Calculated properties

4H-SiC, defect pair of a B atom occupying a C lattice site and a C-site vacancy, 4H polytype, charge 0, spin 1/2, on the quasi-cubic site of C and the quasi-cubic site of C, about C1 symmetry, nucleus: B with 4 Si at 1.92 to 1.96 Å, part of the defect, 3.53 Å from the atom with the most spin / DD-PBE0 on HSE06 geometries / isotropic ¹¹B hyperfine coupling a -1.66 MHz / axial ¹¹B hyperfine coupling b (A∥ = a + 2b) 0.82 MHz / quadrupole coupling eQVzz/h of ¹¹B 0.75 MHz / net spin on the atom (in its Voronoi cell) 0.004 electrons
BN (F-43m, No. 216), B-site vacancy, charge 0, spin 3/2, about Td symmetry, nucleus: B with 4 N at 1.56 Å, 2.88 Å from the atom with the most spin, mean of 12 alike / r2SCAN on HSE06 geometries (remark: in a test radical the isotropic part was over 25% off the all-electron value) / isotropic ¹¹B hyperfine coupling a -0.98 MHz / axial ¹¹B hyperfine coupling b (A∥ = a + 2b) 0.30 MHz
c-Si, defect pair of substitutional B and a Cr interstitial, charge +1, spin 2, about Cs symmetry, nucleus: B with 4 Si at 2.09 to 2.19 Å and 1 Cr at 2.23 Å, part of the defect, 2.23 Å from the atom with the most spin / PBEsol on HSE06 geometries / isotropic ¹¹B hyperfine coupling a -4.46 MHz / axial ¹¹B hyperfine coupling b (A∥ = a + 2b) -0.97 MHz / quadrupole coupling eQVzz/h of ¹¹B -0.82 MHz / net spin on the atom (in its Voronoi cell) 0.056 electrons